Simulation summary

1. clean TiN(100) surface, surface Ti atom (bonded to 5 N, and to S of the adsorbate; level with the adsorbate-free surface's top heavy atom) beside intact adsorbed COS, coverage 0.86 per nm²: r2SCAN+rVV10 min. Ti-N bond distance 2.00 Å, length of the longest titanium–nitrogen bond 2.23 Å, titanium–sulfur bond distance to the adsorbate 2.60 Å